{"formula": "Sr3RhO6", "sg": "R-3c", "xc": "r2SCAN", "calculated density [g cm⁻³]": 5.05, "energy relative to competing phases [meV atom⁻¹]": 7, "E_coh [eV/atom]": 4.96}
{"formula": "triclinic P2H6SSe", "sg": "No. 1", "xc": "r²SCAN+D4", "computed electronic band gap [eV]": 2.88}
{"formula": "tetragonal CdCs3H5", "sg": "No. 140", "xc": "r2SCAN", "E_f [eV/atom]": -0.27}
{"formula": "triclinic ThIn2F6", "sg": "No. 1", "xc": "HSE06", "E_f [eV/atom]": -3.13}
{"formula": "hexagonal Zn3Sc", "sg": "No. 194", "xc": "r2SCAN", "magnetic moment per atom [μB per atom]": 0.00}
{"formula": "rhombohedral HfCl2 (hafnium dichloride)", "sg": "No. 160", "xc": "HSE06", "computed minimum vertical gap between the valence and conduction bands [eV]": 2.33}
{"formula": "triclinic Eu2HBO5", "sg": "No. 1", "xc": "r2SCAN", "remark": "the magnetic order is undecided", "magnetic moment per atom [μB per atom]": 1.33}
{"formula": "orthorhombic ScF3 (scandium fluoride)", "sg": "No. 62", "xc": "r2SCAN", "magnetic moment per atom [μB per atom]": 0.00}
{"formula": "Li47N11Te7", "sg": "Cm", "xc": "r2SCAN", "calculated density [g cm⁻³]": 2.76, "energy relative to competing phases [meV atom⁻¹]": 26}
{"formula": "triclinic ordered Br0.5Cl3.5O", "sg": "No. 1", "xc": "rev-vdW-DF2", "calculated density [g cm⁻³]": 2.32}
{"formula": "chalcopyrite cadmium tin arsenide", "xc": "PET-MAD scaled to r²SCAN+rVV10, in a cluster expansion on structures that the potential relaxed and DFT didn't", "proportion of anti-site defects at 1000 K (MLIP-based CE, DFT-scaled) [%]": 0.1, "temperature at which the structure becomes fully disordered in a machine-learning potential's cluster expansion, rescaled to DFT [K]": 1529, "energy of ordering from an MLFF-trained cluster expansion scaled to density functional theory [meV atom⁻¹]": 77, "critical temperature Tc of the order–disorder transition [K]": 1506}
{"formula": "tetragonal PtMn3", "sg": "No. 115", "xc": "r2SCAN", "calculated density [g cm⁻³]": 10.25, "energy relative to competing phases [meV atom⁻¹]": -88, "E_coh [eV/atom]": 4.31, "DOS(EF) [per eV per atom]": 0.59}
{"formula": "cubic NiMgLiH6", "sg": "No. 216", "xc": "PET-MAD, harmonic (on a structure that the potential relaxed and DFT didn't)", "lowest Γ-point optical phonon frequency from a machine-learned potential (negative if imaginary) [cm⁻¹]": 215, "ω_max(Γ) (MLIP, no LO-TO splitting) [cm⁻¹]": 1818, "lowest vibrational wavenumber among modes that double the unit cell (machine-learned force field, negative when imaginary) [cm⁻¹]": 128, "frequency of the most unstable phonon mode with a machine-learned interatomic potential (negative, or 0 if all modes are stable) [cm⁻¹]": 0, "upper limit of the phonon spectrum predicted by an ML potential [cm⁻¹]": 1818, "⟨ωph⟩ (ML potential) [cm⁻¹]": 801}
{"formula": "PbGeF6", "sg": "R-3m", "xc": "r²SCANh", "magnetic moment per atom [μB per atom]": 0.00}
{"formula": "monoclinic Sr2Cu(OH)6 (strontium hexahydroxocuprate(II))", "sg": "No. 14", "xc": "r2SCAN", "remark": "the magnetic order is undecided", "magnetic moment per atom [μB per atom]": 0.00}
{"formula": "UReCN", "sg": "Pnma", "xc": "r2SCAN", "magnetic moment per atom [μB per atom]": 0.46}
{"formula": "orthorhombic Ir2Se2IBr", "sg": "No. 26", "xc": "r2SCAN", "magnetic moment per atom [μB per atom]": 0.00}
{"formula": "monoclinic Fe2Ag2SeS3", "sg": "No. 4", "xc": "r2SCAN", "E_f [eV/atom]": -0.41}
{"formula": "orthorhombic Nb4SiTe4", "sg": "No. 72", "xc": "r²SCAN+rVV10", "E_f [eV/atom]": -0.71}
{"formula": "Na2CdSe2", "sg": "Iba2", "xc": "HSE06", "computed minimum vertical gap between the valence and conduction bands [eV]": 2.34, "calculated density [g cm⁻³]": 3.85, "energy relative to competing phases [meV atom⁻¹]": 13}
{"formula": "orthorhombic KFeOHF3", "sg": "No. 62", "xc": "r2SCAN", "E_f [eV/atom]": -2.31}
{"formula": "hexagonal CuGdGe", "sg": "No. 194", "xc": "r2SCAN", "shear modulus [GPa]": 59, "Young's modulus [GPa]": 147}
{"formula": "cubic Co2TiLiH6", "sg": "No. 225", "xc": "r2SCAN", "K0 [GPa]": 148}
{"formula": "SrCuAl2Si", "sg": "P4/nmm", "xc": "PBE", "E_f [eV/atom]": -0.34}